Task: estimate the r2SCAN+rVV10 result for an antipolar o-ZrO₂ (001) film (Pbca, freestanding, 6 cation layers thick) (orientation given for a 10.1 × 5.3 × 5.1 Å bulk cell, each surface carrying 5 adsorbed H₂O per 53 Å²) (remark: not checked against measurements; the bare film is only metastable; some molecules are loosely bound and turn easily; sensitive to the arrangement of H).
Answer: change in ionisation energy from the bare film (from the bulk band edge, mean of both faces) -1.13 eV

Q: What does one-shot HSE06 on r2SCAN+rVV10 orbitals and geometries give for free-standing GeO₂(110) (α-PbO₂-type parent phase, Pbcn, No. 60, thickness of 4 cation layers) (orientation given for a 4.3 × 5.3 × 4.8 Å bulk cell, each surface carrying 3 adsorbed H₂O per 33 Å²) (remark: not checked against measurements; some molecules are loosely bound and turn easily; sensitive to the arrangement of H)?
A: The change in ionisation energy from the bare film (from the bulk band edge, mean of both faces) is -0.44 eV.

Task: estimate the one-shot HSE06 on r2SCAN+rVV10 orbitals and geometries result for an antipolar o-Hf₀.₅Zr₀.₅O₂ (211) film (Pbca, freestanding, 5 cation layers thick) (indexed with a = 10.0 Å, b = 5.2 Å, c = 5.1 Å, alternating Hf/Zr layers, coverage of 3 HF per 90 Å² surface cell on each side) (remark: not checked against measurements; sensitive to the arrangement of H).
Answer: change in ionisation energy from the bare film (from the bulk band edge, mean of both faces) 0.08 eV

Task: estimate the r2SCAN+rVV10 result for a freestanding HfO₂ membrane with (011) faces and 8 cation layers, derived from the monoclinic P21/c polymorph (H₂O coverage of 5 per 37 Å² on each side) (remark: not checked against measurements; some molecules are loosely bound and turn easily; sensitive to the arrangement of H).
Answer: change in ionisation energy from the bare film (from the bulk band edge, mean of both faces) -0.58 eV

Task: estimate the one-shot HSE06 on r2SCAN+rVV10 orbitals and geometries result for an unsupported monoclinic θ-Al₂O₃(001) film (C2/m, 6 cation layers) (indexed with a = 11.8 Å, b = 2.9 Å, c = 5.6 Å, (2×1) slab, each surface with 3 adsorbed H₂O per 34 Å²) (remark: not checked against measurements; some molecules are loosely bound and turn easily; sensitive to the arrangement of H).
Answer: change in ionisation energy from the bare film (from the bulk band edge, mean of both faces) -2.98 eV